Relaxed structures from a DFT study of the ligand transfer F* + Al(C2H5)3 → C2H5* + AlF(C2H5)2, which hands C2H5 to a top Li atom (originally bonded to 5 F) on LiF(100)

They can include metastable forms and reference structures, such as a clean host or a free molecule. Learned potentials proposed many of the starting structures, and made any amorphous part.

A slab (AlC6F75H15Li75), relaxed in r2SCAN+rVV10 with the first 60 atoms held:
172
Lattice="11.5842 0 0 -5.4514 10.2214 0 0 0 25" pbc="T T F"
F 0 0 6
F 2.726 0.682 6.001
F 5.452 1.363 6.001
F 8.177 2.044 6.001
F -0.681 2.726 6
F 2.045 3.407 6.001
F 4.77 4.088 6
F 7.496 4.77 6
F -1.363 5.451 6
F 1.363 6.133 6.001
F 4.089 6.814 6
F 6.814 7.496 6
F -2.044 8.177 6
F 0.682 8.859 6
F 3.407 9.54 6
Li 7.155 0.34 6.057
Li 9.881 1.022 6.057
Li 1.022 1.703 6.057
Li 3.748 2.385 6.057
Li 6.473 3.066 6.057
Li 9.199 3.748 6.058
Li 0.341 4.429 6.057
Li 3.066 5.111 6.057
Li 5.792 5.792 6.057
Li -3.066 6.473 6.057
Li -0.341 7.155 6.058
Li 2.385 7.836 6.057
Li 5.111 8.518 6.057
Li -3.748 9.199 6.057
Li -1.022 9.881 6.058
Li 0 0 7.998
F 7.155 0.341 8.009
Li 2.725 0.681 7.998
F 9.881 1.022 8.008
Li 5.451 1.363 7.999
F 1.023 1.704 8.008
Li 8.177 2.044 7.998
F 3.748 2.385 8.009
Li -0.682 2.725 7.998
F 6.474 3.067 8.008
Li 2.044 3.407 7.998
F 9.2 3.748 8.008
Li 4.77 4.088 7.998
F 0.341 4.429 8.008
Li 7.495 4.77 7.998
F 3.067 5.111 8.009
Li -1.363 5.451 7.998
F 5.793 5.792 8.008
Li 1.363 6.133 7.998
F -3.066 6.474 8.008
Li 4.088 6.814 7.998
F -0.34 7.155 8.008
Li 6.814 7.495 7.998
F 2.385 7.837 8.009
Li -2.045 8.177 7.998
F 5.111 8.518 8.008
Li 0.681 8.858 7.998
F -3.747 9.199 8.008
Li 3.407 9.54 7.998
F -1.022 9.881 8.008
Li 7.155 0.343 9.995
F 2.723 0.685 9.99
Li 9.879 1.023 9.996
F 5.45 1.364 9.99
Li 1.023 1.704 9.996
F 8.177 2.042 9.99
Li 3.749 2.386 9.999
F -0.678 2.724 9.988
Li 6.471 3.063 9.998
F 2.048 3.414 9.998
Li 9.203 3.745 9.994
F 4.768 4.096 9.999
Li 0.34 4.43 9.996
F 7.492 4.772 9.995
Li 3.064 5.101 9.991
F -1.361 5.453 9.989
Li 5.802 5.784 9.99
F 1.371 6.135 9.996
Li -3.064 6.477 9.996
F 4.09 6.813 9.982
Li -0.343 7.154 9.995
F 6.807 7.494 9.996
Li 2.377 7.84 9.988
F -2.045 8.178 9.989
Li 5.117 8.526 9.99
F 0.687 8.856 9.995
Li -3.747 9.199 9.997
F 3.409 9.533 9.995
Li -1.026 9.883 9.995
F 6.129 10.215 9.995
Li 4.096 6.807 11.877
Li 0.002 0.004 11.992
F 7.152 0.337 11.972
Li 2.723 0.685 11.993
F 9.883 1.017 11.972
Li 5.449 1.366 11.993
F 1.02 1.703 11.973
Li 8.179 2.042 11.989
F 3.745 2.391 11.98
Li -0.679 2.724 11.988
F 6.475 3.066 11.973
Li 2.043 3.407 11.994
F 9.208 3.742 11.963
Li 4.771 4.094 12.014
F 0.346 4.432 11.971
Li 7.505 4.766 11.984
F 3.085 5.141 12.019
Li -1.362 5.452 11.987
F 5.768 5.804 12.011
Li 1.366 6.132 11.999
F -3.066 6.474 11.972
F -0.341 7.161 11.97
Li 6.81 7.494 12.003
F 2.416 7.819 12.004
Li -2.049 8.179 11.989
F 5.091 8.489 12.007
Li 0.671 8.866 11.985
F -3.754 9.203 11.972
Li 3.408 9.539 11.995
F -1.027 9.884 11.97
Li 7.153 0.353 13.941
Li 9.874 1.033 13.94
Li 1.02 1.708 13.945
Li 3.747 2.371 13.949
Li 6.477 3.048 13.936
Li 9.208 3.743 13.932
Li 0.322 4.427 13.933
F 7.537 4.751 13.938
Li -3.049 6.475 13.945
Li -0.356 7.154 13.933
F 6.799 7.506 13.939
Li -3.736 9.205 13.931
F 3.406 9.524 13.944
Li -1.029 9.886 13.94
F 0.004 0.015 13.984
F 2.726 0.68 13.979
F 5.451 1.364 13.98
F 8.178 2.035 13.979
F -0.688 2.727 13.978
F 2.024 3.397 13.97
F 4.775 4.09 13.975
Li 3.009 5.026 14.021
F -1.353 5.454 13.976
Li 5.908 5.735 14.01
F 1.365 6.159 13.951
Li 2.304 7.889 13.955
F -2.05 8.178 13.976
Li 5.149 8.602 13.986
F 0.663 8.87 13.97
F 4.129 6.78 14.446
H 6.437 5.018 16.027
H 2.016 5.298 16.062
H 7.544 7.364 16.145
H 2.062 8.894 16.139
H 3.89 3.433 16.23
Al 4.298 6.583 16.316
H 4.646 9.166 16.325
C 6.096 5.814 16.701
C 2.848 5.289 16.776
C 4.069 8.456 16.937
C 3.289 3.84 17.049
C 7.265 6.759 17.012
C 2.625 8.956 17.076
H 2.446 3.16 17.208
H 8.164 6.23 17.347
H 2.559 9.999 17.408
H 5.863 5.253 17.62
H 2.385 5.685 17.692
H 7.001 7.466 17.801
H 2.07 8.356 17.802
H 3.92 3.782 17.939
H 4.554 8.517 17.921

A slab (AlC6F75H15Li75), relaxed in r2SCAN+rVV10 with the first 60 atoms held:
172
Lattice="11.5842 0 0 -5.4514 10.2214 0 0 0 25" pbc="T T F"
F 0 0 6
F 2.726 0.682 6.001
F 5.452 1.363 6.001
F 8.177 2.044 6.001
F -0.681 2.726 6
F 2.045 3.407 6.001
F 4.77 4.088 6
F 7.496 4.77 6
F -1.363 5.451 6
F 1.363 6.133 6.001
F 4.089 6.814 6
F 6.814 7.496 6
F -2.044 8.177 6
F 0.682 8.859 6
F 3.407 9.54 6
Li 7.155 0.34 6.057
Li 9.881 1.022 6.057
Li 1.022 1.703 6.057
Li 3.748 2.385 6.057
Li 6.473 3.066 6.057
Li 9.199 3.748 6.058
Li 0.341 4.429 6.057
Li 3.066 5.111 6.057
Li 5.792 5.792 6.057
Li -3.066 6.473 6.057
Li -0.341 7.155 6.058
Li 2.385 7.836 6.057
Li 5.111 8.518 6.057
Li -3.748 9.199 6.057
Li -1.022 9.881 6.058
Li 0 0 7.998
F 7.155 0.341 8.009
Li 2.725 0.681 7.998
F 9.881 1.022 8.008
Li 5.451 1.363 7.999
F 1.023 1.704 8.008
Li 8.177 2.044 7.998
F 3.748 2.385 8.009
Li -0.682 2.725 7.998
F 6.474 3.067 8.008
Li 2.044 3.407 7.998
F 9.2 3.748 8.008
Li 4.77 4.088 7.998
F 0.341 4.429 8.008
Li 7.495 4.77 7.998
F 3.067 5.111 8.009
Li -1.363 5.451 7.998
F 5.793 5.792 8.008
Li 1.363 6.133 7.998
F -3.066 6.474 8.008
Li 4.088 6.814 7.998
F -0.34 7.155 8.008
Li 6.814 7.495 7.998
F 2.385 7.837 8.009
Li -2.045 8.177 7.998
F 5.111 8.518 8.008
Li 0.681 8.858 7.998
F -3.747 9.199 8.008
Li 3.407 9.54 7.998
F -1.022 9.881 8.008
Li 7.157 0.342 9.997
F 2.724 0.682 9.989
Li 9.878 1.022 9.998
F 5.451 1.365 9.99
Li 1.022 1.703 9.994
F 8.178 2.043 9.991
Li 3.749 2.383 9.994
F -0.68 2.724 9.989
Li 6.475 3.063 9.995
F 2.049 3.414 9.994
Li 9.201 3.746 9.996
F 4.77 4.097 9.995
Li 0.338 4.429 9.995
F 7.491 4.773 9.997
Li 3.063 5.104 9.986
F -1.363 5.451 9.99
Li 5.802 5.788 9.988
F 1.37 6.136 9.994
Li -3.066 6.475 9.997
F 4.09 6.816 9.979
Li -0.343 7.154 9.995
F 6.807 7.494 9.998
Li 2.375 7.843 9.988
F -2.045 8.176 9.99
Li 5.118 8.527 9.99
F 0.686 8.856 9.996
Li -3.747 9.197 9.997
F 3.41 9.532 9.999
Li -1.024 9.882 9.996
F 6.129 10.214 9.996
Li 4.09 6.825 11.873
Li 0.001 0.004 11.992
F 7.152 0.339 11.973
Li 2.725 0.684 11.99
F 9.881 1.019 11.976
Li 5.451 1.365 11.99
F 1.025 1.708 11.966
Li 8.181 2.041 11.992
F 3.745 2.39 11.973
Li -0.681 2.723 11.989
F 6.478 3.069 11.974
Li 2.042 3.401 11.983
F 9.202 3.746 11.973
Li 4.773 4.09 11.993
F 0.345 4.428 11.969
Li 7.503 4.765 11.991
F 3.086 5.142 12
Li -1.362 5.45 11.988
F 5.764 5.81 12.01
Li 1.363 6.137 11.995
F -3.068 6.468 11.976
F -0.342 7.157 11.972
Li 6.81 7.496 12.012
F 2.411 7.82 12.008
Li -2.045 8.176 11.99
F 5.095 8.489 12.02
Li 0.674 8.862 11.99
F -3.75 9.197 11.975
Li 3.409 9.534 12.01
F -1.027 9.884 11.97
F 0.019 0.029 13.948
Li 7.151 0.355 13.934
Li 1.024 1.707 13.936
Li 3.757 2.376 13.942
Li 6.475 3.053 13.939
Li 9.204 3.741 13.942
F 4.767 4.104 13.938
Li 0.323 4.425 13.927
Li 3.02 5.034 13.95
F 1.375 6.13 13.937
Li -3.055 6.474 13.938
Li -0.354 7.147 13.944
Li -3.728 9.204 13.934
Li -1.027 9.884 13.938
F 2.734 0.683 13.976
Li 9.885 1.038 13.953
F 5.452 1.371 13.976
F 8.179 2.038 13.98
F -0.682 2.732 13.976
F 2.037 3.4 13.972
F 7.511 4.754 13.984
F -1.359 5.452 13.977
Li 5.869 5.733 13.983
F 6.813 7.475 13.964
Li 2.286 7.878 13.998
F -2.049 8.175 13.979
Li 5.168 8.618 14.027
F 0.653 8.87 13.963
F 3.395 9.525 13.96
F 4.064 6.838 14.458
H 6.096 8.794 15.972
H 9.398 0.089 16.133
H 3.495 3.899 16.167
H 5.84 5.136 16.24
H 1.746 8.128 16.151
H 1.153 5.585 16.293
Al 4.116 7.052 16.333
C 5.271 8.647 16.68
C 2.224 7.417 16.842
C 4.984 5.353 16.899
C 4.125 4.087 17.042
C 4.588 9.994 16.961
C 1.252 6.268 17.14
H 10.75 0.58 17.163
H 4.721 3.182 17.201
H 0.244 6.618 17.394
H 5.804 8.339 17.593
H 2.327 8.021 17.757
H 3.932 9.928 17.833
H 3.443 4.173 17.89
H 5.462 5.557 17.867
H 1.599 5.669 17.985

A slab (AlC6F75H15Li75), relaxed in r2SCAN+rVV10 with the first 60 atoms held:
172
Lattice="11.5842 0 0 -5.4514 10.2214 0 0 0 25" pbc="T T F"
F 0 0 6
F 2.726 0.682 6.001
F 5.452 1.363 6.001
F 8.177 2.044 6.001
F -0.681 2.726 6
F 2.045 3.407 6.001
F 4.77 4.088 6
F 7.496 4.77 6
F -1.363 5.451 6
F 1.363 6.133 6.001
F 4.089 6.814 6
F 6.814 7.496 6
F -2.044 8.177 6
F 0.682 8.859 6
F 3.407 9.54 6
Li 7.155 0.34 6.057
Li 9.881 1.022 6.057
Li 1.022 1.703 6.057
Li 3.748 2.385 6.057
Li 6.473 3.066 6.057
Li 9.199 3.748 6.058
Li 0.341 4.429 6.057
Li 3.066 5.111 6.057
Li 5.792 5.792 6.057
Li -3.066 6.473 6.057
Li -0.341 7.155 6.058
Li 2.385 7.836 6.057
Li 5.111 8.518 6.057
Li -3.748 9.199 6.057
Li -1.022 9.881 6.058
Li 0 0 7.998
F 7.155 0.341 8.009
Li 2.725 0.681 7.998
F 9.881 1.022 8.008
Li 5.451 1.363 7.999
F 1.023 1.704 8.008
Li 8.177 2.044 7.998
F 3.748 2.385 8.009
Li -0.682 2.725 7.998
F 6.474 3.067 8.008
Li 2.044 3.407 7.998
F 9.2 3.748 8.008
Li 4.77 4.088 7.998
F 0.341 4.429 8.008
Li 7.495 4.77 7.998
F 3.067 5.111 8.009
Li -1.363 5.451 7.998
F 5.793 5.792 8.008
Li 1.363 6.133 7.998
F -3.066 6.474 8.008
Li 4.088 6.814 7.998
F -0.34 7.155 8.008
Li 6.814 7.495 7.998
F 2.385 7.837 8.009
Li -2.045 8.177 7.998
F 5.111 8.518 8.008
Li 0.681 8.858 7.998
F -3.747 9.199 8.008
Li 3.407 9.54 7.998
F -1.022 9.881 8.008
Li 7.156 0.338 9.995
F 2.728 0.68 9.991
Li 9.881 1.019 9.996
F 5.455 1.37 9.996
Li 1.025 1.701 9.995
F 8.175 2.051 9.996
Li 3.747 2.386 9.997
F -0.686 2.728 9.996
Li 6.468 3.059 9.989
F 2.046 3.406 9.991
Li 9.207 3.743 9.987
F 4.777 4.091 9.999
Li 0.343 4.43 9.995
F 7.494 4.771 9.98
Li 3.066 5.109 9.997
F -1.37 5.45 9.995
Li 5.782 5.798 9.991
F 1.362 6.132 9.99
Li -3.062 6.483 9.99
F 4.094 6.811 9.998
Li -0.339 7.155 9.995
F 6.815 7.488 9.999
Li 2.384 7.838 9.995
F -2.048 8.171 9.996
Li 5.113 8.519 9.999
F 0.679 8.86 9.988
Li -3.75 9.199 9.999
F 3.408 9.541 9.991
Li -1.022 9.881 9.995
F -5.45 10.22 9.992
Li 7.49 4.777 11.878
F 7.152 0.343 11.972
Li 2.728 0.68 11.991
F 9.885 1.025 11.974
Li 5.45 1.359 11.989
F 1.025 1.701 11.974
Li 8.176 2.043 11.992
F 3.753 2.383 11.975
Li -0.673 2.718 11.987
F 6.49 3.097 12.01
Li 2.047 3.404 11.988
F 9.17 3.766 12
Li 4.775 4.091 12.009
F 0.34 4.424 11.971
F 3.067 5.11 11.974
Li -1.364 5.453 11.993
F 5.818 5.775 12.018
Li 1.361 6.135 11.987
F -3.082 6.446 12.008
Li 4.084 6.819 11.99
F -0.343 7.155 11.972
Li 6.815 7.489 12.012
F 2.379 7.841 11.968
Li -2.041 8.18 11.99
F 5.111 8.517 11.978
Li 0.681 8.859 11.989
F -3.745 9.196 11.976
Li 3.407 9.541 11.991
F -1.02 9.882 11.97
Li 6.133 10.217 11.993
Li 7.163 0.329 13.939
Li 9.879 1.008 13.949
Li 1.026 1.7 13.94
F 8.176 2.058 13.935
Li 3.735 2.381 13.939
Li 0.353 4.433 13.932
Li 3.047 5.106 13.933
F -1.373 5.44 13.94
Li -0.323 7.154 13.943
Li 2.379 7.84 13.936
Li -3.751 9.212 13.938
Li -1.018 9.88 13.939
F 2.723 0.684 13.982
F 5.446 1.344 13.981
F -0.668 2.72 13.978
Li 6.433 2.977 13.989
F 2.046 3.408 13.978
Li 9.277 3.697 13.951
F 4.778 4.073 13.967
Li 5.69 5.855 14.034
F 1.356 6.128 13.977
Li -2.999 6.553 14.001
F 4.057 6.832 13.951
F 6.83 7.487 13.966
F -2.026 8.197 13.968
Li 5.101 8.532 13.955
F 0.688 8.855 13.98
F 3.405 9.549 13.982
F 6.133 10.218 13.984
F 7.502 4.797 14.454
H 4.785 5.565 15.978
H -2.604 6.993 16.138
H 6.738 2.448 16.215
H 9.4 2.488 16.176
H 5.957 7.917 16.167
H -0.945 4.969 16.314
Al 7.356 4.956 16.33
C 5.585 5.816 16.685
C -2.718 6.152 16.839
C 7.384 3.042 16.881
C 8.738 2.332 17.034
C 5.55 7.321 16.989
C -1.335 5.56 17.147
H 8.641 1.249 17.166
H 4.542 7.691 17.201
H -0.587 6.326 17.377
H 5.263 5.28 17.592
H -3.082 6.658 17.746
H 6.856 2.989 17.843
H 9.28 2.71 17.902
H 6.165 7.561 17.859
H -1.378 4.892 18.009

A slab (C2F74H5Li75), relaxed in r2SCAN+rVV10 with the first 60 atoms held:
156
Lattice="11.5842 0 0 -5.4514 10.2214 0 0 0 25" pbc="T T F"
F 0 0 6
F 2.726 0.682 6.001
F 5.452 1.363 6.001
F 8.177 2.044 6.001
F -0.681 2.726 6
F 2.045 3.407 6.001
F 4.77 4.088 6
F 7.496 4.77 6
F -1.363 5.451 6
F 1.363 6.133 6.001
F 4.089 6.814 6
F 6.814 7.496 6
F -2.044 8.177 6
F 0.682 8.859 6
F 3.407 9.54 6
Li 7.155 0.34 6.057
Li 9.881 1.022 6.057
Li 1.022 1.703 6.057
Li 3.748 2.385 6.057
Li 6.473 3.066 6.057
Li 9.199 3.748 6.058
Li 0.341 4.429 6.057
Li 3.066 5.111 6.057
Li 5.792 5.792 6.057
Li -3.066 6.473 6.057
Li -0.341 7.155 6.058
Li 2.385 7.836 6.057
Li 5.111 8.518 6.057
Li -3.748 9.199 6.057
Li -1.022 9.881 6.058
Li 0 0 7.998
F 7.155 0.341 8.009
Li 2.725 0.681 7.998
F 9.881 1.022 8.008
Li 5.451 1.363 7.999
F 1.023 1.704 8.008
Li 8.177 2.044 7.998
F 3.748 2.385 8.009
Li -0.682 2.725 7.998
F 6.474 3.067 8.008
Li 2.044 3.407 7.998
F 9.2 3.748 8.008
Li 4.77 4.088 7.998
F 0.341 4.429 8.008
Li 7.495 4.77 7.998
F 3.067 5.111 8.009
Li -1.363 5.451 7.998
F 5.793 5.792 8.008
Li 1.363 6.133 7.998
F -3.066 6.474 8.008
Li 4.088 6.814 7.998
F -0.34 7.155 8.008
Li 6.814 7.495 7.998
F 2.385 7.837 8.009
Li -2.045 8.177 7.998
F 5.111 8.518 8.008
Li 0.681 8.858 7.998
F -3.747 9.199 8.008
Li 3.407 9.54 7.998
F -1.022 9.881 8.008
F 0 0 9.99
Li 7.155 0.34 9.995
F 2.728 0.68 9.99
Li 9.88 1.022 9.995
F 5.455 1.369 9.998
Li 1.022 1.703 9.994
F 8.175 2.051 9.998
Li 3.748 2.384 9.995
F -0.687 2.729 9.996
Li 6.47 3.06 9.992
F 2.046 3.406 9.99
Li 9.206 3.744 9.991
F 4.778 4.089 9.999
Li 0.342 4.43 9.995
F 7.496 4.771 9.984
Li 3.067 5.109 9.995
F -1.369 5.45 9.998
Li 5.786 5.797 9.99
F 1.363 6.133 9.99
Li -3.062 6.482 9.993
F 4.094 6.811 9.996
Li -0.34 7.155 9.995
F 6.816 7.489 9.998
Li 2.385 7.837 9.994
F -2.048 8.172 9.997
Li 5.112 8.519 9.994
F 0.68 8.859 9.99
Li -3.747 9.2 9.995
F 3.406 9.541 9.99
Li -1.023 9.879 9.997
Li 7.5 4.777 11.896
Li 0 0.001 11.985
F 7.149 0.339 11.971
Li 2.726 0.679 11.987
F 9.882 1.024 11.97
Li 5.45 1.36 11.996
F 1.022 1.704 11.973
Li 8.176 2.045 12.003
F 3.75 2.379 11.972
Li -0.683 2.727 11.995
F 6.49 3.093 12.016
Li 2.045 3.404 11.984
F 9.174 3.763 12.008
Li 4.771 4.088 12.003
F 0.345 4.424 11.968
F 3.069 5.113 11.971
Li -1.362 5.454 12.003
F 5.818 5.778 12.007
Li 1.364 6.134 11.986
F -3.08 6.451 12.011
Li 4.09 6.814 11.993
F -0.34 7.158 11.971
Li 6.818 7.498 12.003
F 2.385 7.836 11.972
Li -2.048 8.17 12.003
F 5.106 8.519 11.967
Li 0.679 8.857 11.987
F -3.745 9.201 11.971
Li 3.405 9.54 11.983
F -1.023 9.88 11.977
Li 7.159 0.322 13.926
Li 9.878 1.018 13.925
Li 1.018 1.703 13.93
Li 3.731 2.381 13.926
Li 0.356 4.432 13.922
Li 3.065 5.106 13.926
Li -0.332 7.154 13.927
Li 2.387 7.831 13.929
Li 5.107 8.533 13.923
Li -3.754 9.206 13.926
Li -1.027 9.874 13.935
F -0.005 0.01 13.98
F 2.72 0.682 13.983
F 5.445 1.352 13.995
F 8.176 2.01 13.958
F -0.68 2.724 13.99
Li 6.44 3.012 13.996
F 2.038 3.404 13.98
Li 9.244 3.75 13.985
F 4.743 4.071 13.958
F -1.315 5.45 13.951
Li 5.772 5.839 13.977
F 1.375 6.133 13.979
Li -3.055 6.487 14.028
F 4.086 6.815 13.988
F 6.792 7.536 13.956
F -2.04 8.184 13.989
F 0.685 8.854 13.983
F 3.408 9.533 13.98
C 7.503 4.794 15.229
H 7.856 3.793 15.541
H 6.442 4.728 15.536
H 7.8 6.802 16.104
H -2.345 5.791 16.154
C 8.148 5.771 16.244
H 7.936 5.528 17.292

A slab (AlC6F75H15Li75), relaxed in r2SCAN+rVV10 with the first 60 atoms held:
172
Lattice="11.5842 0 0 -5.4514 10.2214 0 0 0 25" pbc="T T F"
F 0 0 6
F 2.726 0.682 6.001
F 5.452 1.363 6.001
F 8.177 2.044 6.001
F -0.681 2.726 6
F 2.045 3.407 6.001
F 4.77 4.088 6
F 7.496 4.77 6
F -1.363 5.451 6
F 1.363 6.133 6.001
F 4.089 6.814 6
F 6.814 7.496 6
F -2.044 8.177 6
F 0.682 8.859 6
F 3.407 9.54 6
Li 7.155 0.34 6.057
Li 9.881 1.022 6.057
Li 1.022 1.703 6.057
Li 3.748 2.385 6.057
Li 6.473 3.066 6.057
Li 9.199 3.748 6.058
Li 0.341 4.429 6.057
Li 3.066 5.111 6.057
Li 5.792 5.792 6.057
Li -3.066 6.473 6.057
Li -0.341 7.155 6.058
Li 2.385 7.836 6.057
Li 5.111 8.518 6.057
Li -3.748 9.199 6.057
Li -1.022 9.881 6.058
Li 0 0 7.998
F 7.155 0.341 8.009
Li 2.725 0.681 7.998
F 9.881 1.022 8.008
Li 5.451 1.363 7.999
F 1.023 1.704 8.008
Li 8.177 2.044 7.998
F 3.748 2.385 8.009
Li -0.682 2.725 7.998
F 6.474 3.067 8.008
Li 2.044 3.407 7.998
F 9.2 3.748 8.008
Li 4.77 4.088 7.998
F 0.341 4.429 8.008
Li 7.495 4.77 7.998
F 3.067 5.111 8.009
Li -1.363 5.451 7.998
F 5.793 5.792 8.008
Li 1.363 6.133 7.998
F -3.066 6.474 8.008
Li 4.088 6.814 7.998
F -0.34 7.155 8.008
Li 6.814 7.495 7.998
F 2.385 7.837 8.009
Li -2.045 8.177 7.998
F 5.111 8.518 8.008
Li 0.681 8.858 7.998
F -3.747 9.199 8.008
Li 3.407 9.54 7.998
F -1.022 9.881 8.008
Li 7.155 0.343 9.996
F 2.724 0.684 9.99
Li 9.88 1.023 9.996
F 5.45 1.364 9.991
Li 1.023 1.703 9.996
F 8.178 2.042 9.99
Li 3.749 2.385 9.999
F -0.678 2.724 9.989
Li 6.471 3.064 9.998
F 2.049 3.414 9.998
Li 9.202 3.746 9.993
F 4.768 4.096 10
Li 0.34 4.43 9.996
F 7.492 4.772 9.995
Li 3.063 5.101 9.992
F -1.361 5.452 9.989
Li 5.802 5.785 9.99
F 1.371 6.135 9.997
Li -3.065 6.476 9.996
F 4.09 6.812 9.981
Li -0.343 7.154 9.995
F 6.807 7.493 9.996
Li 2.377 7.841 9.989
F -2.046 8.179 9.989
Li 5.116 8.525 9.989
F 0.686 8.856 9.996
Li -3.747 9.2 9.996
F 3.408 9.533 9.996
Li -1.026 9.883 9.994
F 6.129 10.215 9.996
Li 4.096 6.806 11.88
Li 0.001 0.003 11.992
F 7.152 0.337 11.974
Li 2.723 0.686 11.992
F 9.883 1.017 11.974
Li 5.448 1.365 11.992
F 1.02 1.703 11.973
Li 8.179 2.042 11.988
F 3.745 2.39 11.98
Li -0.679 2.724 11.988
F 6.475 3.065 11.973
Li 2.044 3.405 11.994
F 9.208 3.742 11.964
Li 4.77 4.094 12.014
F 0.345 4.431 11.973
Li 7.505 4.766 11.983
F 3.084 5.14 12.02
Li -1.362 5.452 11.986
F 5.768 5.804 12.011
Li 1.366 6.133 11.999
F -3.065 6.474 11.971
F -0.34 7.161 11.97
Li 6.81 7.493 12.001
F 2.416 7.819 12.005
Li -2.049 8.179 11.988
F 5.091 8.489 12.008
Li 0.67 8.866 11.985
F -3.754 9.203 11.973
Li 3.407 9.539 11.996
F -1.028 9.884 11.971
Li 7.152 0.353 13.943
Li 9.873 1.033 13.941
Li 1.02 1.706 13.944
Li 6.477 3.048 13.935
Li 9.209 3.743 13.931
Li 0.323 4.427 13.933
F 7.538 4.752 13.94
Li -3.048 6.475 13.946
Li -0.357 7.155 13.933
F 6.798 7.504 13.941
Li -3.737 9.204 13.933
F 3.406 9.523 13.949
Li -1.03 9.886 13.939
F 0.003 0.014 13.985
F 2.725 0.68 13.98
F 5.45 1.365 13.981
F 8.178 2.035 13.98
Li 3.746 2.372 13.952
F -0.687 2.727 13.979
F 2.025 3.394 13.969
F 4.775 4.091 13.975
Li 3.009 5.023 14.024
F -1.353 5.454 13.976
Li 5.908 5.734 14.014
F 1.364 6.159 13.951
Li 2.301 7.889 13.956
F -2.051 8.177 13.977
Li 5.149 8.601 13.989
F 0.662 8.87 13.971
F 4.126 6.777 14.454
H 6.439 5.023 16.041
H 2.021 5.252 16.039
H 2.032 8.866 16.144
H 7.522 7.381 16.155
H 3.893 3.404 16.252
Al 4.285 6.571 16.324
H 4.609 9.153 16.352
C 6.091 5.818 16.713
C 2.842 5.262 16.767
C 7.249 6.776 17.023
C 4.034 8.436 16.958
C 3.291 3.822 17.065
C 2.584 8.924 17.087
H 2.452 3.14 17.239
H 8.154 6.258 17.361
H 2.507 9.963 17.428
H 5.864 5.256 17.634
H 2.356 5.663 17.668
H 6.977 7.483 17.811
H 2.027 8.313 17.801
H 4.51 8.497 17.946
H 3.924 3.782 17.954
